GdSr₃Sb₃ (space group Cc, #9)
functional: r2SCAN+rVV10
Néel temperature TN: 2.3 K
magnetic ordering temperature in the mean-field approximation: 4.6 K
Weiss constant θ: -4.6 K
bandwidth of spin-wave excitations: 0.34 meV
maximum magnon propagation speed: 0.20 km/s
min. magnon speed: 0.09 km/s

C₈H₈N₂O₂S₄Zn (space group P1̄, #2)
functional: r2SCAN+rVV10
45 component of the elastic stiffness tensor in Voigt notation: 1.1 GPa
46 component of the elastic stiffness tensor in Voigt notation: 1.6 GPa
56 component of the elastic stiffness tensor in Voigt notation: 1.2 GPa

Ca6RuN5 (space group Cmcm)
functional: r²SCAN
4d orbital population per Ru atom (occupied states): 6.6
Ru 4d-band center vs. VBM (occupied states): -3.54 eV
2p orbital population per N atom (occupied states): 4.6
N 2p-band center vs. VBM (occupied states): -2.77 eV

TeSeBr (space group Cmcm)
functional: r2SCAN+rVV10
lightness in the CIE L*a*b* color space: 78
redness (a*): 0.00
colour coordinate b*: 2
CIELAB chroma C*: 2